Calculations on a defect pair of a Hf-site vacancy and H at an interstitial site in monoclinic ordered Hf$_{0.5}$Zr$_{0.5}$O$_2$ (Pc) (alloy in an ordered configuration) with r²SCAN (remark: the host may rearrange around v_Hf–H_i(0); the host may rearrange around v_Hf(-1); v_Hf can rearrange into a lower defect) yield a pairing energy ((V$_\text{Hf}$–H$_\text{i}$)$^{0}$ from V$_\text{Hf}^{-}$ + H$_\text{i}^{+}$, > 0 is attractive) of 1.43 eV.